First-principles data

the gas-phase dissociative electron attachment e⁻ + Mg(NEt2)(OH) → Mg(OH)⁻ + NEt2 was studied in PBE0-D3(BJ)//ωB97X-D3(BJ) (remark: not checked against measurements), where its thermochemical threshold energy at 0 K equals 1.69 eV.
Ge-alloyed polar Pca2₁ ZrO2 with Ge on 6.25% of cation sites ((111)-oriented film at +1% epitaxial strain, biaxial, one Zr30Ge2O64 special quasirandom structure, uniform switching through the Pbcm phase, oxygen ions passing through the cation planes) was studied in r²SCAN+rVV10 (remark: this method missed its lab check; real films switch at far lower fields), where its intrinsic coercive field from the path's steepest slope (forward) equals 16.9 MV/cm and its intrinsic coercive field from the path's steepest slope (backward) equals 17.6 MV/cm.